First-principles data

monoclinic HfO2, space group P21/c, doped with lanthanum (6.25% of cation sites) and containing 1.56% compensating oxygen vacancies (0 GPa, Hf30La2O63 quasirandom supercell, single configuration) was studied in HSE06 on r2SCAN+rVV10 geometries (remark: not checked against measurements), where its highest filled level relative to the polar Pca21 phase's (aligned at the anions) equals 0.00 eV and its lowest empty level relative to the polar Pca21 phase's (aligned at the anions) equals 0.09 eV. antipolar orthorhombic (Pbca) Hf0.5Zr0.5O2 with Gd on 6.25% of the cation sites, Ge on 3.12% of the cation sites and compensating vacancies on 1.56% of the O sites (stress-free, one quasi-random Zr15Hf14Gd2GeO63 cell) was studied in HSE06 on r2SCAN+rVV10 geometries (remark: not checked against measurements; 4f levels left out), where its highest filled level relative to the polar Pca21 phase's (aligned at the anions) equals -0.14 eV and its lowest empty level relative to the polar Pca21 phase's (aligned at the anions) equals -0.03 eV. monoclinic ZrO2, space group P21/c, doped with cadmium (3.12% of cation sites) and containing 1.56% compensating oxygen vacancies (0 GPa, Zr31CdO63 quasirandom supercell, single configuration) was studied in HSE06 on r2SCAN+rVV10 geometries (remark: not checked against measurements), where its highest filled level relative to the polar Pca21 phase's (aligned at the anions) equals -0.09 eV and its lowest empty level relative to the polar Pca21 phase's (aligned at the anions) equals 0.30 eV. the antipolar Pbca phase of Hf0.5Zr0.5O2 with Sc and Nb substituted on 12.5% and 12.5% of the cation sites, respectively (0 GPa, Hf12Zr12Sc4Nb4O64 quasirandom supercell, single configuration) was studied in HSE06 on r2SCAN+rVV10 geometries (remark: not checked against measurements), where its highest filled level relative to the polar Pca21 phase's (aligned at the anions) equals -0.09 eV and its lowest empty level relative to the polar Pca21 phase's (aligned at the anions) equals -0.10 eV. orthorhombic antipolar Hf0.5Zr0.5O2 (space group No. 61, Pbca) containing cadmium on 3.12% of its cation sites and charge-balancing oxygen vacancies on 1.56% of its O sites (0 GPa, Zr16Hf15CdO63 quasirandom supercell, single configuration) was studied in HSE06 on r2SCAN+rVV10 geometries (remark: not checked against measurements), where its highest filled level relative to the polar Pca21 phase's (aligned at the anions) equals -0.12 eV and its lowest empty level relative to the polar Pca21 phase's (aligned at the anions) equals 0.11 eV. Within HSE06 on r2SCAN+rVV10 geometries, monoclinic (P21/c) Hf0.5Zr0.5O2 with Ca on 6.25% of the cation sites and compensating vacancies on 3.12% of the O sites (stress-free, one quasi-random Hf15Zr15Ca2O62 cell) (remark: not checked against measurements) is found to have a highest filled level relative to the polar Pca21 phase's (aligned at the anions) of 0.00 eV and a lowest empty level relative to the polar Pca21 phase's (aligned at the anions) of 0.21 eV. the tetragonal P42/nmc phase of Hf0.5Zr0.5O2 with Y (6.25% of cation sites) and Ti (3.12% of cation sites), charge-balanced by vacancies on 1.56% of the O sublattice (0 GPa, Zr15Hf14Y2TiO63 quasirandom supercell, single configuration) was studied in HSE06 on r2SCAN+rVV10 geometries (remark: not checked against measurements), where its highest filled level relative to the polar Pca21 phase's (aligned at the anions) equals -0.13 eV and its lowest empty level relative to the polar Pca21 phase's (aligned at the anions) equals 0.81 eV. Within HSE06 on r2SCAN+rVV10 geometries, antipolar orthorhombic (Pbca) Hf0.5Zr0.5O2 with Mn on 3.12% of the cation sites and compensating vacancies on 1.56% of the O sites (stress-free, one quasi-random Zr16Hf15MnO63 cell) (remark: not checked against measurements) is found to have a highest filled level relative to the polar Pca21 phase's (aligned at the anions) of -0.20 eV and a lowest empty level relative to the polar Pca21 phase's (aligned at the anions) of 0.08 eV. Within HSE06 on r2SCAN+rVV10 geometries, tetragonal (P42/nmc) ZrO2 with Ga on 6.25% of the cation sites and compensating vacancies on 1.56% of the O sites (stress-free, one quasi-random Zr30Ga2O63 cell) (remark: not checked against measurements) is found to have a highest filled level relative to the polar Pca21 phase's (aligned at the anions) of -0.15 eV and a lowest empty level relative to the polar Pca21 phase's (aligned at the anions) of 0.24 eV. Within HSE06 on r2SCAN+rVV10 geometries, orthorhombic antipolar ZrO2 (space group No. 61, Pbca) containing aluminum on 12.5% of its cation sites and charge-balancing oxygen vacancies on 3.12% of its O sites (0 GPa, Zr28Al4O62 quasirandom supercell, single configuration) (remark: not checked against measurements; the polar phase is strongly distorted) is found to have a highest filled level relative to the polar Pca21 phase's (aligned at the anions) of 0.04 eV and a lowest empty level relative to the polar Pca21 phase's (aligned at the anions) of -0.22 eV. Within HSE06 on r2SCAN+rVV10 geometries, non-polar orthorhombic (Pbcn) Hf0.5Zr0.5O2 with Mo on 12.5% of the cation sites and charge-compensating vacancies on 6.25% of the cation sites (0 GPa, Zr14Hf12Mo4O64 quasirandom supercell, single configuration) (remark: not checked against measurements) is found to have a highest filled level relative to the polar Pca21 phase's (aligned at the anions) of 0.05 eV and a lowest empty level relative to the polar Pca21 phase's (aligned at the anions) of 0.20 eV. P42/nmc-phase HfO2 whose cation sites are 6.25% Ca and whose O sites are 3.12% vacant, the vacancies compensating the dopant (0 GPa, Hf30Ca2O62 quasirandom supercell, single configuration) was studied in HSE06 on r2SCAN+rVV10 geometries (remark: not checked against measurements; the tetragonal cell is distorted, and is tetragonal only on average), where its highest filled level relative to the polar Pca21 phase's (aligned at the anions) equals 0.01 eV and its lowest empty level relative to the polar Pca21 phase's (aligned at the anions) equals 0.72 eV.